First-principles data

compound; case; theory; remark; initial-state Zn 1s core-level shift (CLS) from the mean Zn binding energy in the defect-free film [eV]; ΔEB(Zn 1s, initial state) with respect to the same site in the defect-free cell [eV]
InGaZnO4 quenched into the amorphous state at 3 K ps⁻¹; "Zn atom (bonded to 4 O; 3.50 Å from the defect) at an O vacancy holding one H (charge -1; as H on metal; the missing O was bonded to 3 Ga; nearest metals Ga at 1.9 Å, Ga at 2.4 Å, Ga at 2.5 Å, Ga at 2.7 Å and Zn at 3.4 Å)"; r²SCAN; "not checked against measurements; a learned potential made the glass; it may ionize in a larger cell; metals trap two of the electrons, and in HSE06 such forms are almost never as stable as charge +1; without the cell's charged background, about 0.2 eV higher per unit of positive charge; with the core hole its sign may differ"; 0.51; 0.17